Calculated properties

In3AuBa [I4mm], (110) biaxial strain, ε = -2% by PBEsol -> lowest optical phonon at the zone centre (negative if imaginary) 43.41 cm⁻¹
Au9Pt2Ni [C2/m] by r2SCAN -> lowest optical phonon at the zone centre (negative if imaginary) 37.12 cm⁻¹